First-principles data

## Ca3MgSe4 (space group Imm2, orthorhombic)
LDA results
remark: doubtful: the cell and its end members may not have kept one structure
energy of mixing from MgSe and CaSe in the P63mc structure: 29.93 meV/atom

## CaMgSe2 (space group C2/m)
PBEsol results
remark: doubtful: the cell and its end members may not have kept one structure
energy of mixing from MgSe and CaSe in the P63mc structure: 28.30 meV/atom